First-principles data

According to rSCAN, wurtzite MgTe in P6₃mc (+0.75% (0001) biaxial strain) has a computed band-gap energy of 3.02 eV. Measurements on unstrained MgTe (β, wurtzite, P63mc) find a band gap of 3.49 eV (direct).

According to AM05+U, Cu2CrAlO4 in C2/m has a maximum local spin moment of 2.967 μB.